According to ωB97M-V//r2SCAN+rVV10, atomic F adsorbed on α-cristobalite SiO2(101) with 4.9 Cl per nm² (areal density of adsorbates: 0.61 nm⁻²) (remark: not checked against measurements; at best metastable, as a reacted form is lower in r2SCAN+rVV10) has an adsorption energy E$_{ads}$ (negative = exothermic) of -0.35 eV and an E(adsorbate/surface) − E(surface) − ½E(F$_2$) of 0.47 eV. According to r2SCAN+rVV10, MeOH adsorbed on Si(100)-(2×1), with one F on each dimer atom (molecularly adsorbed at 0.85 per nm²) (remark: not checked against measurements) has an adsorption energy E$_{ads}$ (negative = exothermic) of -0.59 eV. According to rev-vdW-DF2, Si$_3$H$_8$/t-MoSi$_2$(112) (Si-terminated) (remark: this method missed its lab check) has an E$_{ads}$ (negative if bound) of -0.55 eV and a ΔE$_{form}$ (ref. SiH$_4$(g) and H$_2$(g)) of -0.39 eV. According to ωB97M-V//r2SCAN+rVV10, 3-hexyne adsorbed on amorphous Si3N4 with 4.3 NH2 and 4.3 NH per nm² (molecularly adsorbed at 0.86 per nm²) (remark: not checked against measurements; one small patch, and a learned potential made the glass; the surface is metastable, as it has a lower form; at best metastable, as a reacted form is lower in r2SCAN+rVV10) has an adsorption energy E$_{ads}$ (negative = exothermic) of -0.82 eV. At the r2SCAN+rVV10 level, atomic O adsorbed on 4H-SiC(0001), with one OH on each top Si atom (coverage 1.02 per nm²) (remark: not checked against measurements; an idealized termination; at best metastable, as a reacted form is lower in r2SCAN+rVV10) shows an adsorption energy E$_{ads}$ (negative = exothermic) of -0.46 eV and an E(adsorbate/surface) − E(surface) − ½E(O$_2$) of 2.37 eV. According to r2SCAN+rVV10//rev-vdW-DF2, CH$_3$I/t-WSi$_2$(112) (Si-terminated) (remark: the same calculation in rev-vdW-DF2 missed its lab check) has an E$_{ads}$ (negative if bound) of -0.60 eV and a reaction energy to form it from the gases CH$_4$, HI and H$_2$ of 0.13 eV. At the RPA+rSE@PBEsol//r2SCAN+rVV10 level, aniline adsorbed on fluorinated monoclinic HfO2(-111), with 18.3 F per nm² (molecularly adsorbed at 0.76 per nm²) (remark: not checked against measurements; the surface is metastable, as it has a lower form; a bond of the surface opens) shows an adsorption energy E$_{ads}$ (negative = exothermic) of -1.47 eV. According to rev-vdW-DF2, AlMe2Cl adsorbed on bare NiSi(010), in the setting Pnma, whose b is the shortest axis (molecularly adsorbed at 0.89 per nm²) (remark: not checked against measurements; may include a relaxation of the slab itself; the thin slab distorts; counts from the monomer, though the vapour can be largely dimers; the surface is metastable, as it has a lower form; at best metastable, as a reacted form is lower in r2SCAN+rVV10) has an adsorption energy E$_{ads}$ (negative = exothermic) of -1.60 eV. At the rev-vdW-DF2//r2SCAN+rVV10 level, GaEt3 adsorbed on hydroxylated α-Al2O3(0001), with 15.3 bridging OH per nm² (coverage 0.73 per nm², intact) (remark: not checked against measurements) shows an adsorption energy E$_{ads}$ (negative = exothermic) of -1.05 eV. At the HSE06-D3//r2SCAN+rVV10 level, NF$_3$ on the bare surface of amorphous InGaZnO$_4$ (molecularly adsorbed at 0.86 per nm²) (remark: not checked against measurements; one small patch, and a learned potential made the glass; at best metastable, as a reacted form is lower in r2SCAN+rVV10) shows an adsorption energy E$_{ads}$ (negative = exothermic) of -0.37 eV. At the rev-vdW-DF2 level, EtCpH adsorbed on Co/Si-terminated CoSi2(110) (EtCpH: 1-ethylcyclopentadiene) (remark: this method missed its lab check) shows an E$_{ads}$ (negative if bound) of -1.60 eV and a ΔE$_{form}$ (ref. CH$_4$(g) and H$_2$(g)) of 5.50 eV. According to r2SCAN+rVV10, SiMe3(NHSiMe3) adsorbed on TiN(111), with a full layer of O in the places of the next N (molecularly adsorbed at 0.68 per nm²) (remark: not checked against measurements; an idealized termination; a bond of the surface opens) has an adsorption energy E$_{ads}$ (negative = exothermic) of -1.13 eV.